Computed values

compound & case & theory & remark & lowest principal static permittivity & middle principal static permittivity & highest principal static permittivity \\
\hline
perovskite-phase BaZrO3 & film orientation: (111), biaxial strain: -2%, SG: P-1, axes: pseudocubic a ≤ b ≤ c, T: 0 K, single domain, constant strain & r²SCAN+rVV10 with PBEsol's Born charges and ε∞ & not checked against measurements; its symmetry isn't settled & 36.8 & 38.7 & 45.0 \\
rutile TiO2 with 2 Mg for Ti and 2 O vacancies in 8 formula units & lowest arrangement found, stress-free, space group P1, the ideal rutile cell's axes a ≤ b, single domain at 0 K and fixed strain & r²SCAN+rVV10 with PBEsol's Born charges and ε∞ & this method missed its lab check; the rutile cell is probably only metastable; undoped rutile TiO2 comes out much too soft & 17.2 & 22.1 & 30.2 \\
Y-doped rutile TiO2 with 2 Y replacing Ti and 1 O vacancy per 12 formula units & lowest in energy of the configurations sampled, zero-stress P1 structure, undistorted rutile axes a ≤ b, monodomain at 0 K with strain held fixed & r²SCAN+rVV10 with PBEsol's Born charges and ε∞ & this method missed its lab check; the rutile cell can't hold a distortion that may lower it; functionals disagree on whether it's polar; the soft mode is very sensitive to the pseudopotentials; the cell is polar, so this may be a frozen ferroelectric's response; undoped rutile TiO2 comes out much too soft & 21.8 & 48.7 & 66.8 \\
Ti-site-substituted SrTiO3 in the perovskite structure (1 Si per 8 f.u.) & fully relaxed, space group R-3, pseudocubic a ≤ b ≤ c, single-domain response at constant strain, 0 K & LDA & the same calculation in r2SCAN+rVV10 missed its lab check; functionals disagree over twofold along one direction; omits the quantum motion that keeps real SrTiO3 non-polar & 187 & 187 & 230 \\
perovskite-phase BaTiO3 with Ti and O vacancies (1 and 2, respectively, per 8 formula units) & Cm symmetry, lowest in energy of the configurations tested, zero-stress cell, axes a_pc ≤ b_pc ≤ c_pc, single domain at constant strain and 0 K & r²SCAN+rVV10 with PBEsol's Born charges and ε∞ & this method missed its lab check; the cell is polar, so this may be a frozen ferroelectric's response & 34.8 & 62.7 & 82.0 \\
Ti-site-substituted BaTiO3 in the perovskite structure (1 Ge per 8 f.u.) & fully relaxed, space group R3m, pseudocubic a ≤ b ≤ c, single-domain response at constant strain, 0 K & PBEsol & the same calculation in r2SCAN+rVV10 missed its lab check; the cell is polar, so this may be a frozen ferroelectric's response & 52.8 & 85.0 & 85.0 \\
SrTiO3 (perovskite) with vacancy concentrations of 1/4 V_Sr and 1/4 V_O per formula unit & Cm symmetry, lowest in energy of the configurations tested, zero-stress cell, axes a_pc ≤ b_pc ≤ c_pc, single domain at constant strain and 0 K & LDA & the same calculation in r2SCAN+rVV10 missed its lab check; a very soft mode makes the permittivity uncertain along one axis; functionals disagree over twofold along one direction; functionals disagree on whether it's polar; the cell is polar, so this may be a frozen ferroelectric's response; omits the quantum motion that keeps real SrTiO3 non-polar & 21.8 & 38.9 & 410 \\
In/Ta co-substituted anatase TiO2 with 4 In and 4 Ta on the Ti sublattice per 8 f.u. & minimum-energy configuration among those examined, no residual stress, sp. gr. P2/c, anatase parent-cell axes (a ≤ b), monodomain at constant strain and 0 K & r²SCAN+rVV10 with PBEsol's Born charges and ε∞ & this method missed its lab check & 10.6 & 11.9 & 13.3 \\
perovskite-phase SrTiO3 & (110) film at -2% biaxial strain, space group Imm2, pseudocubic axes a ≤ b, single domain at 0 K and fixed strain & r²SCAN+rVV10 with PBEsol's Born charges and ε∞ & this method missed its lab check; a very soft mode makes the permittivity uncertain normal to the film; functionals disagree over twofold along one direction; functionals disagree on whether it's polar; the cell is polar, so this may be a frozen ferroelectric's response; omits the quantum motion that keeps real SrTiO3 non-polar & 116 & 458 & 1150 \\
RP-phase Ba3Zr2O7 & stress-free, space group Cmcm, the ideal Ruddlesden-Popper cell's axes a ≤ b, single domain at 0 K and fixed strain & LDA & functionals give different space groups & 24.3 & 41.3 & 52.0 \\
anatase TiO2 with 1 C for Ti in 8 formula units & stress-free, space group P1, the ideal anatase cell's axes a ≤ b, single domain at 0 K and fixed strain & r²SCAN+rVV10 with PBEsol's Born charges and ε∞ & this method missed its lab check; the cell is polar, so this may be a frozen ferroelectric's response & 20.9 & 35.0 & 41.4 \\
SrTiO3 perovskite (2 Nb_Ti + 1 Sr vacancy per 8 f.u.) & lowest-energy config. found, stress = 0, SG P2, pseudocubic a ≤ b ≤ c, single domain, 0 K, const. strain & r²SCAN+rVV10 with PBEsol's Born charges and ε∞ & this method missed its lab check; a very soft mode makes the permittivity uncertain along one axis; the cell is polar, so this may be a frozen ferroelectric's response; omits the quantum motion that keeps real SrTiO3 non-polar & 81.8 & 269 & 436 \\